DFT results

crystal, system, functional, remark, barrier height from the separately adsorbed reactants [eV]
reaction RuCp2* + O* → Ru(cyclo[CCHCHCHCH])(Cp)* + OH* on Ru(10-15), -, rev-vdW-DF2, this method missed its lab check; a lower minimum lies just before the saddle, 1.07
the reaction Mo(N(CH3)2)4* + O* → Mo(CH3NCH2)(N(CH3)2)3* + OH* on Mo(110) precovered with 4.6 O per nm², 1.75 nm² cell, rev-vdW-DF2, this method missed its lab check on clean surfaces' barriers, 1.26